{"compound": "Mo₃Pd", "space_group": "Pm-3n, no. 223", "method": "HSE06", "theoretical bandgap energy [eV]": 0.00}
{"compound": "In₅Sn", "space_group": "C2/m, no. 12", "method": "BEEF-vdW", "theoretical bandgap energy [eV]": 0.00}
{"compound": "RhAl3S6", "space_group": "R-3", "system": "+1.6% uniaxial strain along [0001]", "method": "HSE06", "theoretical bandgap energy [eV]": 2.04}
{"compound": "PbF₃", "space_group": "Fm-3m, no. 225", "system": "fixed SnF₃ cell", "method": "r2SCAN", "theoretical bandgap energy [eV]": 1.91}
{"compound": "Ge₂Sn₄SiC", "space_group": "Amm2, no. 38", "system": "uniaxially strained by -1.6% along [100]", "method": "WC", "theoretical bandgap energy [eV]": 0.00}
{"compound": "ZnCd₂S₂Te", "space_group": "Cm, no. 8", "method": "GLLB-SC", "theoretical bandgap energy [eV]": 1.23}
{"compound": "PtNi₂Si₃", "space_group": "P4/mmm, no. 123", "method": "HSE06", "theoretical bandgap energy [eV]": 0.00}
{"compound": "ordered MgSe₁.₅S₀.₅", "space_group": "Pm, no. 6", "method": "HSE06", "theoretical bandgap energy [eV]": 1.02}
{"compound": "Li₂TlAlSe₄", "space_group": "I-4, no. 82", "system": "ε_biax = -3% in the (001) plane, all other strains zero", "method": "DD-PBE0", "theoretical bandgap energy [eV]": 2.59}
{"compound": "Mg₅Y₃", "space_group": "I4/mmm, no. 139", "system": "fixed Mg₅Sc₃ cell", "method": "PBEsol", "theoretical bandgap energy [eV]": 0.00}
{"compound": "HfMoCN", "space_group": "P31m", "method": "AM05", "theoretical bandgap energy [eV]": 0.00}
{"compound": "Au₃Si", "space_group": "Pmm2, no. 25", "method": "LDA", "theoretical bandgap energy [eV]": 0.00}
{"compound": "Ca6Te2Se3", "space_group": "C2/m", "method": "r2SCAN", "theoretical bandgap energy [eV]": 0.54}
{"compound": "Cs₂PoBr₂Cl₄", "space_group": "I4/mmm, no. 139", "method": "LDA", "theoretical bandgap energy [eV]": 2.70}
{"compound": "Sr₃PbO₄", "space_group": "Amm2, no. 38", "method": "HSE06", "theoretical bandgap energy [eV]": 2.67}
{"compound": "CdAl₂GeN₄", "space_group": "I-42m, no. 121", "method": "LAK", "theoretical bandgap energy [eV]": 2.96}